Calculated properties

We ran r2SCAN on Hf3N4 [Cmcm] and found that its E_form is -1.9 eV atom⁻¹.

When Rh2Pt8Si5 [I4/mmm] is calculated with r2SCAN, the E_form is -0.8 eV atom⁻¹.

When CrMo2O6 [P42/mnm] is calculated with r2SCAN+U, the E_form is -2.1 eV atom⁻¹.

When Ni7In4Sn3 [P6/m] is calculated with r2SCAN, the E_form is -0.2 eV atom⁻¹.

When Zn3Ge5Re4O6N10 [R3m] is calculated with r2SCAN, the E_form is -0.7 eV atom⁻¹.

We ran r2SCAN on Al7CrO12 [R-3] and found that its E_form is -3.2 eV atom⁻¹.

We ran HSE06 on Au17GaAl18S36 [Amm2] and found that its E_form is -0.8 eV atom⁻¹.

We ran r2SCAN on K2NiS2 [Immm] and found that its E_form is -1.0 eV atom⁻¹.

We ran r2SCAN on Mg11As4Se5 [C2/m] and found that its E_form is -1.1 eV atom⁻¹.

We ran r2SCAN+rVV10 on Rb2Co3Ga13 [Amm2] and found that its E_form is -0.1 eV atom⁻¹.

We ran PBEsol on KCuIn2S4 [I-42m] and found that its E_form is -0.6 eV atom⁻¹.

When Zr3O [C2/m] is calculated with r2SCAN, the E_form is -1.4 eV atom⁻¹.

When ZrS2 (P-3m1) is measured, the formation enthalpy is -135.3 kcal/mol (298 K). We ran r2SCAN+rVV10 on 1T-ZrS2 and found that its E_form is -1.8 eV atom⁻¹.

We ran r2SCAN on In2Hf3O9 [C2] and found that its E_form is -3.0 eV atom⁻¹.

When Mg2Fe3Ni9P7 [P-6] is calculated with r2SCAN, the E_form is -0.5 eV atom⁻¹.

When Ag2Ti4O9 [P-1] is calculated with PBEsol, the E_form is -2.5 eV atom⁻¹.

We ran r2SCAN on HfNbSb [I4/mmm] and found that its E_form is -0.5 eV atom⁻¹.

When ZrVBi [I4/mmm] (without spin polarization) is calculated with r2SCAN+rVV10, the E_form is -0.2 eV atom⁻¹.

When Sc3Mo4N8 [P63/mmc] is calculated with r2SCAN, the E_form is -1.3 eV atom⁻¹.

In the lab, MgCO3 (R-3c) shows a formation enthalpy of -1096 kJ/mol (trigonal). We ran HSE06 on magnesite (MgCO3) and found that its E_form is -2.1 eV atom⁻¹.

When Sr2Pb2Ti3O10 [Fmm2] is calculated with r2SCAN, the E_form is -2.9 eV atom⁻¹.

When BiCu24As7S32 [P-42m] is calculated with HSEsol, the E_form is -0.3 eV atom⁻¹.

When AgAu2 [Immm] is calculated with r2SCAN, the E_form is -0.1 eV atom⁻¹.

When K2NiAs2 [Cmcm] is calculated with r2SCAN, the E_form is -0.4 eV atom⁻¹.

We ran r2SCAN+rVV10 on CdZnIn4Se4S4 [P-4] and found that its E_form is -0.7 eV atom⁻¹.

As measured, CrAsO4 (phase not stated) has a formation enthalpy of -1062.1 kJ/mol (298.15 K). We ran r2SCAN on CrAsO4 [Pnma] and found that its E_form is -1.8 eV atom⁻¹.

When Co2ReO4(OH)3 [P-3] is calculated with r2SCAN+U+rVV10, the E_form is -1.4 eV atom⁻¹.

We ran r2SCAN+rVV10 on RuIr3Sb3Te2S3 [R3] and found that its E_form is -0.5 eV atom⁻¹.

We ran HSE06 on Sr4Ta2O9 [P-3c1] and found that its E_form is -3.1 eV atom⁻¹.

When BeSi2C3 [P63/mmc] is calculated with r2SCAN, the E_form is 0.1 eV atom⁻¹.

We ran r2SCAN on CdBeSe2 [Pna21] and found that its E_form is -0.8 eV atom⁻¹.

We ran r2SCAN on Na2ThOs4Si2P2 [Immm] and found that its E_form is -0.2 eV atom⁻¹.